- CaZrN$_{2}$ (R-3m), at 12 GPa: WC volume 12.3 Å³/atom
- Nb$_{2}$Al$_{3}$ (P4/m), on the lattice of Zr2Al3: DFT (PBEsol) resistivity from phonons at 300 K (in the basal plane) 57.17 μΩ cm, resistivity from phonons at 300 K (along c) 45.86 μΩ cm, electron-phonon coupling constant λ 0.630, electrons' mean free path at 300 K 3.088 nm
- AgAl$_{3}$ (Pmmn): DFT (PBEsol) volume 16.2 Å³/atom
- VRh (Cmmm), +3% biaxial strain in the (100) plane: HISS lowest optical phonon at the zone centre (negative if imaginary) 137.9 cm⁻¹